Formula & Symmetry & System & Functional & Remark & m$_e$* [m₀] \\
\hline
Sb$_2$SSeI$_2$ & - & nanosheet, biaxial in-plane strain ε = -1.5% & PBEsol+D3(BJ) & doubtful & 0.47 \\
Ta$_3$SbO$_{10}$ & P4mm, No. 99 & - & PBE+U & - & 0.88 \\